First-principles data

PBEsol gives trigonal ScCsGeBr6 (P312) (shear strain of +1.5% between the [11-20] and [0001] directions) an E_strained − E_unstrained of 0.133 meV per atom and a shear component of the stress tensor of 0.074 GPa.
r2SCAN predicts that tetragonal TiAg2MgS4 (I-42m) has a D_calc of 3.805 g/cm^3, a nearest-neighbor distance averaged over all atoms of 2.369 Å, a length of lattice vector a of 5.622 Å, a cell length c of 11.49 Å and an average distance from the Ti site to its 4 nearest neighbors of 2.281 Å.
PBEsol predicts that monoclinic HgZr2I2Br2 (C2/m) (remark: doubtful) has a mean electronic dielectric constant ε∞ of 10.89 and a zero-frequency electronic refractive index (directional average) of 3.300.
r2SCAN predicts that tetragonal ZnRu3Si2 (P4/mmm) has a ρ0λ along c of 14.61 10⁻¹⁶ Ω m².